Computed values

At the r2SCAN+U level, MnReO4 [P-1] shows a formation energy of -1.9 eV/atom.
At the r²SCAN level, Sr2CoSbO6 [P-1, no. 2] shows a formation energy of -2.2 eV/atom.
At the r²SCAN level, NaRa2IO6 [Fm-3m, no. 225] shows a formation energy of -1.9 eV/atom.
According to r2SCANh, PbMgO3 [R-3, no. 148] has a formation energy of -1.8 eV/atom.
At the GGA-PBE level, Li5Ga2Al3S10 [C2, no. 5] shows a formation energy of -1.2 eV/atom.
According to r²SCAN, cubic perovskite NaOsO3 has a formation energy of -1.4 eV/atom.
At the r2SCAN+U+rVV10 level, Fr7Fe2Cl11 [C2/m, no. 12] shows a formation energy of -1.9 eV/atom.
According to r²SCAN, D019 ZrNi3 [P6_3/mmc, no. 194] (ISPIN = 1) has a formation energy of -0.4 eV/atom.
At the r2SCAN+rVV10 level, Cs2Te5 [Cmcm, no. 63] shows a formation energy of -0.7 eV/atom.
At the r²SCAN level, LuF3 [Pm-3m] shows a formation energy of -4.3 eV/atom. As measured, LuF3 (Pnma) has a formation enthalpy of -1701 kJ/mol, or -4.407 eV/atom (298 K).
At the r²SCAN level, La3Pt5Si [P-62m, no. 189] shows a formation energy of -1.2 eV/atom.
According to r²SCAN, LuMg2NbN4 [C2/c, no. 15] has a formation energy of -1.4 eV/atom.